With r2SCAN+U (on a learned potential's structures, which DFT didn't relax again where its forces were small, with any size correction from that potential's own relaxations), we obtain for Ge1 Ni1 O6 Te1 (P42nm, no. 102) (ion: O, by: vacancy, directions: 3) a migration barrier E_m for 3D O diffusion by the vacancy mechanism of 1.94 eV.
With r2SCAN+U (on a learned potential's structures, which DFT didn't relax again where its forces were small, with any size correction from that potential's own relaxations), we obtain for CuCr2O4 (I41/amd) a migration barrier E_m for 3D O diffusion by the vacancy mechanism of 1.42 eV.
Calculations on the rubidium protactinium oxide RbPaO3 (Pm-3m, no. 221) with r2SCAN (on a learned potential's structures, which DFT didn't relax again where its forces were small, with any size correction from that potential's own relaxations) yield a migration barrier E_m for 3D O diffusion by the vacancy mechanism of 0.88 eV.
With r2SCAN (on a learned potential's structures, which DFT didn't relax again where its forces were small, with any size correction from that potential's own relaxations), we obtain for Ge1 In2 O6 Zn1 (R3, no. 146) a migration barrier E_m for 3D O diffusion by the vacancy mechanism of 1.20 eV.
With r2SCAN (on a learned potential's structures, which DFT didn't relax again where its forces were small, with any size correction from that potential's own relaxations), we obtain for Ga1 O7 Sb1 Y2 (Imma, no. 74) (ion: O, by: vacancy, directions: 3) a migration barrier E_m for 3D O diffusion by the vacancy mechanism of 2.21 eV.